1. Si(111) surface with each topmost Si atom bonded to one H atom, etch step (*Si)SiI3 + HF(g) + H2O(g) → *SiH + H2O(g) + SiI3F(g) (HF breaking the last Si-Si back bond, with H2O as the proton's relay), 1.15 nm² supercell: r2SCAN+rVV10 new Si-H bond length in the product 1.50 angstrom